Simulation summary

Formula  Case  Theory  Remark  Result
cyclo[C(CH2CH3)CH(O)CHCHCH] adsorbed on Rh(100)  -  rev-vdW-DF2  this method missed its lab check  formation energy E_f with respect to gaseous CH4, H2O and H2 5.18 eV
H_i point defect near the interface of a-La2O3 on a-SiO2  2.4 Å into the amorphous SiO2 from interface 1, bonded to 1 O at charge +1, bonded to 1 Si at charge -1, Fermi level at the VBM of amorphous La2O3, against H2 molecules  r²SCAN  one site in one model; includes a wider rearrangement of the stack; not converged with the cell's size; not checked against measurements  E^f (q = -1) 3.23 eV